Simulation summary

Compound & Symmetry & Case & Theory & Remark & Result \\
\hline
reaction CF$_3$COOH(g) → CF$_3$CO(g) + OH(g) & - & parent molecule: trifluoroacetic acid & CCSD(T)//ωB97X-D3(BJ) & not checked against measurements & BDE(0 K) 4.64 eV \\
AlH adsorbed on RhAl(110) exposing both Al and Rh atoms & - & - & r2SCAN+rVV10//rev-vdW-DF2 & the same calculation in rev-vdW-DF2 missed its lab check & formation energy relative to Al(s) and H$_2$(g) -1.11 eV \\
RuAl (CsCl structure) Σ3 (112)[1$\bar{1}$0] STGB containing Co substituted for Al & - & boundary loaded with 1.15 solute atoms per nm² & r2SCAN + Landauer transport & this method missed its lab check on pure metals' clean boundaries; what a magnetic solute adds depends strongly on the functional; the functionals differ on the solute's moment; may not be converged & spin-resolved specific resistance (spin up) 1.56 fΩ m²; spin-down areal resistance 1.52 fΩ m² \\
Sn-doped t-HfO$_2$ (P42/nmc) with 3.12% cation substitution and 1.56% of O sites vacant, the vacancies left uncompensated & - & σ = 0, single SQS configuration, Hf$_{31}$SnO$_{63}$ & DFT (PBEsol) & not checked against measurements & minimum pseudocubic lattice parameter 5.052 angstrom; intermediate pseudocubic lattice constant 5.052 angstrom; length of the longest pseudocubic cell edge 5.178 angstrom \\
clean Si(001)-2×1 with one Sb atom just underneath the site & - & reaction SiH2Cl2(g) → SiHCl2* + H* (dissociative adsorption) at the two atoms of one dimer (bare Si and bare Si), 2.36 nm² slab cell & transition-state theory on HSE06-D3(BJ)//r2SCAN+rVV10 & r2SCAN+rVV10 missed its lab check on barriers; its electronic state is in doubt & log10(rate/s⁻¹) per free site from the gas at 1 Torr, 400 °C 2.9; log10(rate/s⁻¹) per free site from the gas at 1 Torr, 600 °C 2.6; log10(rate/s⁻¹) per free site from the gas at 1 Torr, 800 °C 2.4; log10(rate/s⁻¹) per free site from the gas at 1 Torr, 1000 °C 2.3; lg(k/s⁻¹), adsorbed state → TS, at 400 °C 10.2; lg(k/s⁻¹), adsorbed state → TS, at 600 °C 10.6 \\
gaseous SbH2F & - & name: fluorodihydridoantimony & binary-encounter-Bethe (BEB) theory on Hartree-Fock orbitals with an ωB97M-V threshold & not checked against measurements & total ionisation cross section σ$_{ion}$ for 12 eV electrons 0.303 Å²; total ionisation cross section σ$_{ion}$ for 15 eV electrons 0.990 Å²; total ionisation cross section σ$_{ion}$ for 20 eV electrons 2.25 Å²; total ionisation cross section σ$_{ion}$ for 30 eV electrons 4.10 Å²; total ionisation cross section σ$_{ion}$ for 50 eV electrons 5.47 Å²; total ionisation cross section σ$_{ion}$ for 70 eV electrons 5.72 Å² \\
PtF$_5$ (platinum pentafluoride) & P2$_1$/c & - & rev-vdW-DF2 & not checked against measurements; open d shells are described poorly without a U & ΔH$_f$ -1.22 eV/atom \\
pair of neutral Br and Lu atoms in vacuum & - & most stable electronic state found, plus sign indicates excess positive charge on the Lu side & scalar-relativistic r2SCAN & - & dipole at 0.8 Å internuclear separation 1.29 D; dipole at 0.9 Å internuclear separation -1.11 D; dipole at 1 Å internuclear separation -1.84 D; dipole at 1.1 Å internuclear separation -2.20 D; dipole at 1.2 Å internuclear separation -2.00 D; dipole at 1.3 Å internuclear separation -1.04 D \\
water-solvated [Ti(SO$_4$)$_2$(H$_2$O)$_4$] complex & - & pentagonal bipyramidal, singlet, ligand bound by 3 sulfuryl O; ligand, in any protonation state: sulfate & B3LYP-D4/C-PCM with no outer waters & - & oxygen–hydrogen bond length for the most positive hydrogen 0.973 angstrom; ZPE 361.2 kJ/mol; coordination number of the Ti center 7 \\
ZnO (zinc oxide) & - & Cd$_{Zn}$, isotropic average, with 1e20 neutral defects per cm³ & r2SCAN + T-matrix and Boltzmann transport & this method missed its lab check & relative reduction in κ$_{ph}$ (300 K) 30 %; 300 K thermal resistivity rise due to defects 8.8 m K/kW \\
(001)-oriented polar orthorhombic Hf$_{0.5}$Zr$_{0.5}$O$_2$ film (space group Pca2_1) between two short-circuited RhAl(110) electrodes & - & 8 cation planes thick, ordered alloy, CsCl-type RhAl strained to fit the film, abrupt single-domain model, polarization counted from cubic fluorite, at the interface that the polarization points toward & r2SCAN+rVV10 & not checked against measurements & interfacial separation (outermost film cations to first electrode plane) 2.54 angstrom; buckling of the interfacial electrode plane 0.44 angstrom; area-normalized Bader charge of the adjacent half-electrode -0.67 e/nm²; average Bader charge of the film's outermost O atoms -1.35 e; maximum protrusion of film oxygen beyond the film's outermost cations 0.67 angstrom \\
interstitial H in amorphous In-Ga-Zn oxide (In:Ga:Zn = 2:3:1) & - & mean over sites & HSE06 (relaxed in HSE06) + transition-state theory with r2SCAN prefactors & a learned potential made the glass; not checked against measurements & log10(rate/s⁻¹) at T = 100 °C, Grotthuss-type proton hop from O to O with the lowest barrier, charge +1 5.4; log10(rate/s⁻¹) at T = 250 °C, Grotthuss-type proton hop from O to O with the lowest barrier, charge +1 7.6; log10(rate/s⁻¹) at T = 400 °C, Grotthuss-type proton hop from O to O with the lowest barrier, charge +1 8.7 \\
the reaction CNH* → NH* + C* on Si-terminated TaSi2(10-12) & - & - & r2SCAN+rVV10//rev-vdW-DF2 & the same calculation in rev-vdW-DF2 missed its lab check; the barrier may be far too high, as the path may not begin at the reactant's lowest pose & activation energy from the adsorbed reactant 1.24 eV \\
bare Ru(0001) slab & - & surface Ru atom (bonded to 9 Ru, and to I of the adsorbate; level with the adsorbate-free surface's top heavy atom; one of 8 alike) beside intact adsorbed HfI4, surface concentration Γ = 0.99 nm⁻² & r2SCAN ΔSCF on r2SCAN+rVV10 geometries & its lab check passed, but had no case like this; partly dissociated, with a bond stretched by over 18% & Ru 3d5/2 core-level binding energy relative to E$_F$ (calibrated against one experimental peak) 279.65 eV; E$_B$(Ru 3d5/2) − E$_B$(substrate Ru 3d5/2) -0.35 eV; Ru 3d5/2 initial-state shift vs. the substrate line -0.31 eV; core-hole screening contribution to the Ru 3d5/2 BE shift relative to the substrate signal -0.04 eV \\
gas-phase reaction Ge(vinyl)4 → Ge(vinyl)3 + vinyl & - & - & a collision-limit estimate on ωB97M-V//PBE0-D3(BJ) & not checked against measurements & log10(k∞,max/s⁻¹) at 200 °C -20.1; log10(k∞,max/s⁻¹) at 300 °C -13.2; log10(k∞,max/s⁻¹) at 400 °C -8.3 \\
a-SiO$_2$ on a-InGaZnO$_4$ & - & In atom (bonded to 4 O at 2.03 to 2.49 Å and 1 N at 2.09 Å; bonded to the added N; at the interface) at an O vacancy with added N (charge -1; 0.9 Å into the amorphous InGaZnO4 from the interface) in a stack & PBEsol ΔSCF on HSE06 geometries & atoms' shifts narrowly missed their lab check; one small model of the interface & ΔBE(In 3d) vs. the interior mean of defect-free amorphous InGaZnO$_4$ -0.75 eV; initial-state In 3d CLS vs. the mean line of the defect-free a-InGaZnO$_4$ interior -0.90 eV; ΔBE(In 3d), final-state component, w.r.t. avg. BE inside defect-free a-InGaZnO$_4$ 0.15 eV \\